CdIn (P-6m2) was studied in r2SCAN meta-GGA (remark: without LO-TO splitting), where its top zone-centre optical mode equals 104 cm^-1.
Within PET-OMat-S (machine-learned potential), LaAgOS (P3m1) (remark: without LO-TO splitting) is found to have a top zone-centre optical mode of 268 cm^-1.
Within MACE-MPA-0 (machine-learned potential), Ba3HfTi2O9 (P4mm) (remark: without LO-TO splitting) is found to have a top zone-centre optical mode of 743 cm^-1.
K4I3Cl (Pm-3m) was studied in DFT (PBE) (remark: without LO-TO splitting), where its top zone-centre optical mode equals 116 cm^-1.